LiCdTl (I4mm, tetragonal) by r²SCAN -> net magnetic moment μ 0.00 Bohr magnetons per atom
Sr2CrWO6 (I4/m, tetragonal) by r²SCAN -> net magnetic moment μ 0.20 Bohr magnetons per atom
ScV6Ge4As2 (P6/mmm) by r²SCAN -> net magnetic moment μ 0.00 Bohr magnetons per atom
CdSc2S4 thiospinel by HSEsol -> net magnetic moment μ 0.00 Bohr magnetons per atom
scandium chromite (Pnma, orthorhombic) by r²SCAN+rVV10 -> net magnetic moment μ 0.00 Bohr magnetons per atom
SrAl2O4 (Pnma) by r²SCAN -> net magnetic moment μ 0.00 Bohr magnetons per atom
KSbB2O6 (Cc, monoclinic) by r²SCAN -> net magnetic moment μ 0.00 Bohr magnetons per atom
UReCN (Pnma, orthorhombic) by r²SCAN -> net magnetic moment μ 0.46 Bohr magnetons per atom
SnNb3S6 (P-6m2, hexagonal) by r²SCAN (remark: the magnetic order is undecided) -> net magnetic moment μ 0.11 Bohr magnetons per atom
YFe2Co2 (I4/mmm, tetragonal) by PBE -> net magnetic moment μ 1.44 Bohr magnetons per atom
MgNi2F9 (P1) by r²SCAN+U (remark: the magnetic order is undecided) -> net magnetic moment μ 0.08 Bohr magnetons per atom
BaYCuSe3 (P2_1/m, monoclinic) by HSEsol -> net magnetic moment μ 0.00 Bohr magnetons per atom
Cs3Ni2Cl7 (Cmmm, orthorhombic) by r²SCAN+U -> net magnetic moment μ 0.00 Bohr magnetons per atom
CsMgSb (P6_3/mmc, hexagonal) by r²SCAN -> net magnetic moment μ 0.00 Bohr magnetons per atom
EuPdPt2 (R-3m, rhombohedral) by r²SCAN -> net magnetic moment μ 1.68 Bohr magnetons per atom
Tl2CuMnCl6 (Cmcm, orthorhombic) by r²SCAN+U -> net magnetic moment μ 0.40 Bohr magnetons per atom
Cr3O4(OH)2 (C2/m) by r²SCAN+U -> net magnetic moment μ 0.73 Bohr magnetons per atom
Tl2NiMnCl6 (P4/mmm, tetragonal) by r²SCAN+U -> net magnetic moment μ 0.00 Bohr magnetons per atom
CrTiO4 (Cmmm) by r²SCAN+U -> net magnetic moment μ 0.33 Bohr magnetons per atom
Co6Pt (R-3, rhombohedral) by r²SCAN -> net magnetic moment μ 1.66 Bohr magnetons per atom
AuInI4 (I-4) by HSE06 -> net magnetic moment μ 0.00 Bohr magnetons per atom
FeSi-type PtAl by r²SCAN+rVV10 -> net magnetic moment μ 0.00 Bohr magnetons per atom
Cs2MoICl5 (C2/m, monoclinic) by r²SCAN+U+rVV10 -> net magnetic moment μ 0.00 Bohr magnetons per atom
TlIrO3 (R-3, rhombohedral) by rev-vdW-DF2 -> net magnetic moment μ 0.00 Bohr magnetons per atom